First-principles data

Formula; Space group; Case; Functional; Input longitudinal modulus for the AMSET calculation [GPa]
hexagonal SrZnOSe; P6_3mc, no. 186; temperature: 600, bands: hse06, carriers: holes, doping: 19; strained cells' stresses (r2SCAN+rVV10); 108
pyrite-type CdSe2; -; temperature: 600, carriers: electrons, doping: 19; strained cells' stresses (r2SCAN+rVV10); 91
monoclinic Rb2ZrTe3; P2_1/c, no. 14; -; strained cells' stresses (r2SCAN+rVV10); 25
monoclinic Sr2GaGeP; P2_1/m, no. 11; -; strained cells' stresses (r2SCAN); 76
rhombohedral Rh2Sn3S3; R-3, no. 148; -; strained cells' stresses (r2SCAN); 183
rock-salt YN; Fm-3m, no. 225; -; strained cells' stresses (r2SCAN); 341
monoclinic SrSnI4; C2/m, no. 12; -; strained cells' stresses (r2SCAN+rVV10); 22
orthorhombic BaZn2Si2O7; Cmcm, no. 63; -; strained cells' stresses (r2SCAN); 137
monoclinic Bi3ScS6; P2_1/m, no. 11; temperature: 600, bands: hse06, carriers: holes, doping: 19; strained cells' stresses (r2SCAN+rVV10); 81
ilmenite-type CuVO3; R-3, no. 148; temperature: 900, bands: hse06, carriers: holes, doping: 19; strained cells' stresses (r2SCAN+U); 188
cubic Ga7AlSb8; F-43m, no. 216; -; strained cells' stresses (r2SCAN+rVV10); 102
rhombohedral HgZn4S5; R3m, no. 160; -; strained cells' stresses (r2SCAN+rVV10); 114
Y3Au3Sb4; I-43d; -; strained cells' stresses (r2SCAN); 143
Bi4In2Se9; P-3c1; -; strained cells' stresses (r2SCAN+rVV10); 84
Cu2Cd3(AsO4)4; P1; -; strained cells' stresses (r2SCAN+U); 72
tetragonal AgHg2AlTe4; I-42m, no. 121; -; strained cells' stresses (r2SCAN+rVV10); 66
monoclinic Sc2GeTe4; C2/m, no. 12; -; strained cells' stresses (r2SCAN+rVV10); 76
tetragonal Cu2BeSnTe4; I-4, no. 82; -; strained cells' stresses (r2SCAN+rVV10); 93
Bi3SbTe6; R-3m; -; strained cells' stresses (r2SCAN+rVV10); 55
monoclinic BeSiAsP; Cc, no. 9; -; strained cells' stresses (r2SCAN); 185
orthorhombic Zn4TeS3; Pmn2_1, no. 31; -; strained cells' stresses (r2SCAN+rVV10); 114
dolomite-type MgSn(BO3)2; -; -; strained cells' stresses (r2SCAN+rVV10); 284
tetragonal BaSr3Bi2O; I4mm, no. 107; -; strained cells' stresses (r2SCAN+rVV10); 72
Cd2GeSiP4; I-4; temperature: 600, bands: hse06, carriers: holes, doping: 19; strained cells' stresses (r2SCAN); 133
tetragonal MgCdGe2As4; I-4, no. 82; temperature: 900, bands: hse06, carriers: electrons, doping: 19; strained cells' stresses (r2SCAN); 101
monoclinic Cu2SiSe3; Cc, no. 9; -; strained cells' stresses (r2SCAN+rVV10); 118
monoclinic Cu2CdGeSeS3; Cm, no. 8; -; strained cells' stresses (r2SCAN); 112
ilmenite-type NaNbO3; R-3; temperature: 300, carriers: holes, doping: 19; r2SCAN; 145
ilmenite-type TiSnO3; R-3, no. 148; -; strained cells' stresses (r2SCAN+rVV10); 84
LT-TiPtGe; -; temperature: 900, carriers: holes, doping: 19; r2SCAN; 257
rhombohedral NaInS2; R-3m, no. 166; -; strained cells' stresses (r2SCAN+rVV10); 105
chalcopyrite CuAlSe2; I-42d, no. 122; temperature: 600, bands: hse06, carriers: holes, doping: 19; strained cells' stresses (r2SCAN); 114